First-principles data

compound & space group & system & theory & remark & result & experimental value \\
\hline
KNaTl2I4 & P2/m & -1.5% uniaxial strain along [100] & r2SCAN & without LO-TO splitting & top zone-centre optical mode 127 cm-1 & - \\
YHf$_2$TaO$_8$ (yttrium hafnium tantalum oxide) & I-4m2 & - & r2SCAN & doubtful: two programs disagree under PBEsol & direction-averaged hole mass m$_h$ (harmonic mean) 2.441 m_e & - \\
Re-Fe-Al compound Re$_2$FeAl & Pmmm & - & mTASK & - & net magnetic moment μ 0.68 Bohr magnetons per atom & - \\
Mn-Cu-In compound MnCu$_4$In & F-43m & uniaxial strain ∥ [110]: +1% & PBEsol & without LO-TO splitting & top zone-centre optical mode 344 cm-1 & - \\
Ba-Ir compound BaIr & R-3m & under 8 GPa pressure & AM05 & - & calculated band gap 0.00 eV & - \\
Ca$_2$SSe & R3m & - & PBEsol on HSE06 bands + SOC & - & orientation-averaged electron mobility at 300 K 36.22 cm²/Vs; μ$_e$,ab (300 K) 41.79 cm²/Vs; electron mobility (∥ c, 300 K) 25.10 cm²/Vs & - \\
MgBeGeSiAs$_4$ & I-4 & - & PBEsol & - & direction-averaged hole mass m$_h$ (harmonic mean) 0.206 m_e; Voigt–Reuss–Hill shear modulus 35.98 GPa; VRH Young's modulus 91.74 GPa; c$_{11}$ 100.1 GPa; c$_{12}$ 50.54 GPa & - \\
monoclinic AlInGa4P4Sb2 & #5 & - & optB88-vdW & doubtful: it includes the strain energy of another functional's geometry & heat of formation -0.28 eV atom⁻¹ & - \\
Be2SnSiP4 & I-4 & +2% biaxial strain in the (001) plane & PBEsol & doubtful & one-third of the trace of the high-frequency dielectric tensor 10.71; n$_∞$ (orientational average) 3.272 & - \\
Y5Ge2O12 & C2/m & - & HSE06 & - & volume per atom 12.6 Å3/atom & - \\
Sn2SiS2Se4 & P3m1 & - & PET-OMAD-S+D3(BJ) (machine-learned potential) & - & c$_{44}$ 15.78 GPa; Hill-averaged Poisson ratio 0.276 & - \\
Ag2Ga2SSe3 & C2 & - & HSE06 & - & calculated density 5.347 g/cm³; average nearest-neighbor distance 2.412 Å; unit cell dimension a 12.35 Å; cell parameter along the b axis 6.003 Å; c 5.922 Å; β angle of the conventional unit cell 118.0 ° & - \\
vanadium disilicide & Fddd & -1% (100) biaxial strain & r2SCAN & - & frequency of the lowest Γ-point optical mode (negative values denote imaginary frequencies) 207.8 cm-1 & - \\
Cu$_2$CdPbS$_2$Se$_2$ & C2 & [010]–[100] shear strain: +2.4% & LDA & - & electronic density of states near the Fermi level (within about 0.2 eV) 0.275 states/eV per atom & - \\
Pb$_2$Cd$_3$SSe$_4$ & Imm2 & - & HSE06 & - & calculated band gap 1.09 eV & - \\
Ba-Pt compound Ba$_4$Pt & Pm-3m & - & r2SCAN+D3(BJ)-ATM & - & heat of formation -0.40 eV atom⁻¹ & - \\
V-Rh-Ga compound V$_6$RhGa & Pm-3 & - & PBEsol & - & frequency of the lowest Γ-point optical mode (negative values denote imaginary frequencies) 148.4 cm-1; electron-phonon coupling constant λ 0.971; mean free path of electrons at 300 K 1.522 nm & - \\
TaReS$_2$Se$_2$ & P3m1 & - & HSE06+D3(BJ) & - & volume per atom 18.4 Å3/atom & - \\
CsLaS$_2$ (cesium lanthanum sulfide) & P6$_3$/mmc & - & SevenNet-l3i5 (machine-learned potential) & - & volume per atom 33.2 Å3/atom & - \\
Nb-Ti-Mn compound NbTiMn$_4$ & F-43m & - & PBEsol & - & c$_{44}$ 79.67 GPa; highest spin magnetic moment among all atomic sites 0.533 μB; Hill-averaged Poisson ratio 0.368; longitudinal sound speed in the polycrystalline material 6.325 km/s; transverse elastic wave velocity in the polycrystal 2.892 km/s; elastic-constant Debye temperature T$_D$ 418.1 K & - \\
Mn$_3$ZnC (manganese zinc carbide) & Pm-3m & +2.4% (110) biaxial strain & WC & - & net magnetic moment μ 1.46 Bohr magnetons per atom & unstrained Mn3ZnC (cubic perovskite, Pm-3m): saturation moment per atom 0.942 μB (ferromagnetic cubic phase, extrapolated from 231 K) \\
LaPdP (lanthanum palladium phosphide) & P-6m2 & - & PET-OMAD-S (machine-learned potential) & - & Voigt–Reuss–Hill shear modulus 44.09 GPa; VRH Young's modulus 116.3 GPa; c$_{11}$ 192.9 GPa; c$_{12}$ 92.51 GPa; c$_{13}$ 72.39 GPa; c$_{33}$ 129.6 GPa & - \\
La$_2$LiZnSi$_2$ (lanthanum lithium zinc silicide) & P-6m2 & fixed La$_2$CuZnSi$_2$ cell & OFR2 & - & electronic density of states near the Fermi level (within about 0.2 eV) 0.705 states/eV per atom & - \\
SrCa2Cu & P4mm & - & r2SCAN+SOC & - & heat of formation 0.03 eV atom⁻¹ & - \\